Computed values

- Zn-substituted wurtzite MgO (8 Zn replacing Mg, 16 formula units), single SQS, relaxed to zero stress: r2SCAN+rVV10 (remark: not checked against measurements; the wurtzite cell's phonons weren't tested) energy relative to the rock-salt phase 58.4 meV per formula unit